Rb2CuCl3F in Amm2 by r²SCAN+rVV10 -> closest Cu–F contact distance 1.91 Å, closest Cu–Cl contact distance 2.23 Å, closest Rb–F contact distance 2.91 Å
Cs2Cu2USe4 in C2/m by r²SCAN+rVV10 -> closest Cu–Se contact distance 2.44 Å, closest U–Se contact distance 2.82 Å, closest Cs–Se contact distance 3.53 Å
tetragonal Rh4WTi5 in P4/mmm by r2SCAN -> closest Ti–Rh contact distance 2.64 Å, closest Ti–W contact distance 2.69 Å
cubic AgSe2 in Pa-3 by r2SCAN -> plasma energy ħω_p 3.97 eV, root-mean-square Fermi velocity 5.28 ×10⁵ m/s, ρ_0λ product 16.8 ×10⁻¹⁶ Ω m²
C9H10Br3NO in P-1 by r²SCAN+rVV10 -> m* of holes at 13° from the c-axis 5.3 m_0, effective mass of holes at 13° to the bc-plane normal 10 m_0, effective hole mass along a direction 26 degrees from the crystallographic b axis 18 m_0
cubic In12RhLa4 in Im-3m by r2SCAN -> abs. cross section per particle volume (small sphere in water, 400–700 nm) 16 μm²/μm³, abs. cross section per particle volume (small sphere in water, 700–1350 nm) 4.1 μm²/μm³
tetragonal InMgLaSr in P4mm by r2SCAN -> imaginary part of the dielectric constant due to interband transitions at 3 eV 8.1, imaginary part of the dielectric constant due to interband transitions at 5 eV 3.4
hexagonal FeLa15Ge9 in P63mc by r2SCAN -> closest La–Fe contact distance 2.33 Å, closest La–Ge contact distance 3.09 Å